DFT results

CdSrF4 in R-3m, #166, point defect Ag_Sr, 1 out of 4 | WC (remark: doubtful) | substitution energy: 9.30 eV
(010) Ta3CN2 surface in Amm2, #38, film thickness 13.8 Å | PET-MAD-S 1.6 (machine-learned potential) | surface energy: 3.07 J/m2
(101) CuIr2 surface in I4/mcm, #140, film thickness 5.3 Å | PBEsol | mean distance to the nearest neighbour: 2.444 Å | distance between the film's outermost nuclei: 4.502 Å | shortest distance between two atoms: 2.348 Å
(11-20) ordered Sc0.5Ga0.5N surface in P3m1, #156, film thickness 10.2 Å | PBE | surface energy: 1.26 J/m2
PbAs2O6 in P-31m, (11-20) surface, 10.0 Å film | PBEsol (remark: doubtful: it includes the strain energy of another functional's geometry) | surface energy: 0.73 J/m2
(0001) hcp Cd surface, film thickness 7.9 Å | PET-OMat-S (machine-learned potential) | surface energy: 0.26 J/m2; vs measured: Cd (phase not stated): mean surface energy = 0.67 J/m² (573 K)
Bi3GaBr3 in Pm-3m | r2SCAN | volume: 32.4 Å³/atom
Ta2CS2, isolated sheet | rev-vdW-DF2 | computed band gap: 0.00 eV